We ran r2SCAN+rVV10 on the band of the O-H stretch of hydrogen-bonded OH bonded to Si (one mode per cell) at the reacting site after the step Mo(CO)6 → Mo(CO)5* + CO on α-cristobalite SiO2(101) with 4.9 single silanols per nm² (1.6 nm² cell) (remark: the product may have lower forms) and found that its bond length averaged over the stretching bonds is 0.966 Å, its longitudinal interatomic force constant (Cartesian IFC) of the bond is 47.0 eV/Å² and its H···O hydrogen-bond length is 1.93 Å.